First-principles data

* bixbyite In2O3 (Ia-3, No. 206), zirconium-for-indium substitution (ZrIn), charge +1, on the In site with 6 O at 2.13 to 2.23 Å, atom: In with 6 O at 2.16 to 2.24 Å, 3.4 Å from the defect: r²SCAN Bader charge of In (ground state) 1.94 e, change in the Bader charge of In (from the perfect crystal) 0.00 e